First-principles data

At the r2SCAN level, Mg2TaN3 (No. 12) shows a Fröhlich polaron constant α of conduction electrons of 1.09, an Eb (electron polaron) of 86 meV, an electron-polaron mass m_pol of 0.53 mₑ, a Frohlich coupling strength for holes of 1.43, a h⁺ polaron binding energy of 113 meV and a polaron-renormalised hole mass of 1.0 mₑ.
At the r2SCAN level, Na3Cu2SbO6 (No. 12) shows a magnetization M of 0.00 μ_B/atom.